{"compound": "orthorhombic HfO₂", "space_group": "Pca2₁, orthorhombic", "system": "C–N defect pair (C(O)–N(O)), defect charge -1, O site with CN = 4, C1 point symmetry", "method": "HSE06 at r²SCAN's lattice", "C–N bond length at the defect [Å]": 1.607}